Computed values

When Pd4InSb3 (No. 44) is calculated with r²SCAN, the shear modulus μ is 32.6 GPa, the elastic modulus is 89.5 GPa, the Poisson's ratio ν is 0.37, the volumetric mass density is 9.23 g/cc, the modulus of hydrostatic compression is 116 GPa and the universal anisotropy index (5G_V/G_R + K_V/K_R − 6) is 1.5. When C3H4N6O (No. 14) is calculated with r2SCAN+rVV10 shifted to the HSE06 gap, the refractive index at 589 nm for light polarized at 30° to a is 1.66, the b-axis refractive index at 589 nm is 1.72 and the principal index of refraction at λ = 589 nm with vibration direction 38° from c is 1.98.